bare Ru(0001), C atom (in C4H11OSi; bonded to 3 H and C) of reacted SiMe3(OEt) (split into C4H11OSi (on Ru) and CH3 (on Ru)), coverage 0.99 per nm² by r2SCAN on r2SCAN+rVV10 geometries (remark: other products may be lower) => Bader effective charge of carbon in the ground state -0.01 e